First-principles data

With r²SCAN-D4//ωB97X-D3(BJ), we obtain for the reactant complex of the gas-phase protolysis MoH2(EtCp)2 + HCOOH → MoH(EtCp)2(HCOO) + H2 (total electron spin 0) (remark: not checked against measurements) an enthalpy at 298 K with respect to the infinitely separated reactants of -40.3 kJ/mol.